{"formula": "Nb2CN", "sg": "P-3m1, No. 164", "case": "neutral N-site vacancy (VN), 36-atom supercell at +2% (0001) epitaxial strain", "xc": "LDA", "density of states N(E) averaged over approximately EF ± 0.4 eV [states/eV per atom]": 0.429}
{"formula": "BiSbSeTe2", "sg": "R3m", "case": "sheet, 3 layers", "xc": "HSE06", "remark": "doubtful", "ionization energy [eV]": 5.8}